{"compound": "Ti8CrB18", "space_group": "P6/mmm", "method": "DFT-r2SCAN", "volume per atom [A^3/atom]": 8.4}
{"compound": "MgZrAs₂", "space_group": "P3̄m1, #164", "system": "(101̄0) face", "method": "DFT-r2SCAN", "surface formation energy [J/m^2]": 0.98}
{"compound": "Ca₄AlTaO₈", "space_group": "P2₁/c, #14", "system": "Cuᵢ", "method": "the study of a defect (r2SCAN, against HSE06's band edges)", "energy of formation of the defect with the Fermi energy at the gap centre, in the growth limit that favours it [eV]": 2.51, "formation energy of interstitial Cu at mid-gap, referenced to elemental Cu [eV]": 2.51}
{"compound": "PbSn₃O₈", "space_group": "Immm, #71", "method": "DFT-r2SCAN", "enthalpy of formation [eV per atom]": -1.62}
{"compound": "Na₆WN₄", "space_group": "P6₃mc, #186", "method": "DFT-HSE06", "calculated minimum direct energy gap [eV]": 2.68, "calculated Eg (with SOC) [eV]": 2.68}
{"compound": "spinel CuRh2S4", "space_group": "Fd-3m", "system": "(311) surface", "method": "DFT-r2SCAN", "surface formation energy [J/m^2]": 0.93}
{"compound": "Ba4Cu5Ag", "space_group": "Amm2", "method": "DFT-r2SCAN", "incompressibility [GPa]": 17}
{"compound": "Nb3SiC", "space_group": "Cmcm", "method": "DFT-r2SCAN", "volume per atom [A^3/atom]": 14.4}